With AM05, we obtain for NaLa2TaSO5 (Pc) (remark: doubtful: it includes the strain energy of another functional's geometry) a ΔE_mix vs. P21/c NaLa2TaO6 and P21/c NaLa2TaS6 of 27.07 meV per atom.